4H-CSi [#186], defect pair of a carbon-on-silicon antisite and silicon-site phosphorus, 4H polytype, charge 0, spin 1/2, on the quasi-cubic site of Si and the quasi-cubic site of Si, about C1 symmetry, nucleus: Si with 4 C at 1.88 to 1.89 Å, 2.67 Å from the atom with the most spin
functional: HSE06
remark: this charge is never the stable one; the isotropic part lacks core polarization
²⁹Si Fermi contact term: -65.6 MHz
A_dip(²⁹Si) (A∥ = A_iso + 2A_dip): -3.28 MHz

diamond cubic Si, defect pair of substitutional germanium and substitutional selenium, charge +1, spin 1/2, about C3v symmetry, nucleus: Si with 4 Si at 2.35 to 2.36 Å, 3.67 Å from the atom with the most spin, mean of 3 alike
functional: DD-PBE0 on HSE06 geometries
remark: probably depends on the cell's size; the isotropic part lacks core polarization
²⁹Si Fermi contact term: -9.52 MHz
A_dip(²⁹Si) (A∥ = A_iso + 2A_dip): -0.56 MHz